Simulation summary

Q: What does r²SCANh give for ordered Mg0.875Cd0.125GeAs1.5P0.5 (P1, No. 1)?
A: The formation energy per atom is -0.4 eV per atom.

Task: estimate the r2SCAN meta-GGA result for O4Pd3Pr (Pm-3n, No. 223).
Answer: formation energy per atom -1.5 eV per atom

Task: estimate the r2SCAN meta-GGA result for Nd5Rh8Sn15 (Pm, No. 6).
Answer: formation energy per atom -0.7 eV per atom

In the lab, Ta3Al (phase not stated) shows a formation enthalpy of -37.2 kJ/mol (298 K, Knudsen effusion mass spectrometry).
Q: What does DFT-LDA give for Ta3Al (Cmcm)?
A: The formation energy per atom is -0.1 eV per atom.